First-principles data

Slack's formula on r2SCAN+rVV10's elastic constants predicts that Tl₃BS₃ (P2₁/m) has a κL (Slack, 300 K) of 0.3 W m-1 K-1.